{"compound": "CoPtCuAl5", "space_group": "P4mm", "method": "SCAN", "calculated band gap [eV]": 0.00}
{"compound": "Ni6AgAu", "space_group": "P4/mmm", "system": "spin-paired calculation", "method": "rVV10+SOC", "remark": "doubtful: it includes the strain energy of another functional's geometry", "energy relative to the ferromagnetic start [meV per Ni atom]": 32.24}
{"compound": "BaCu2SnGe", "space_group": "I4mm", "system": "under biaxial strain of +2.4% in the (001) plane, other dimensions fixed", "method": "HSE06", "calculated band gap [eV]": 0.00}
{"compound": "IrPt4Ag3", "space_group": "P3m1", "method": "r²SCAN", "remark": "doubtful", "largest spin moment on one atom [μB]": 0.619}
{"compound": "Mn6CAs2", "space_group": "P-31m", "system": "at 10 GPa", "method": "HSE06", "calculated band gap [eV]": 0.00}
{"compound": "PbSi8C", "space_group": "R3m", "method": "PBEsol", "remark": "without LO-TO splitting", "top optical phonon [cm-1]": 715}
{"compound": "MgCr5O8", "space_group": "F-43m", "method": "r2SCAN-L", "volume [Å³/atom]": 10.6}
{"compound": "NiPd7Al8", "space_group": "Cm", "method": "SG4", "volume [Å³/atom]": 14.7}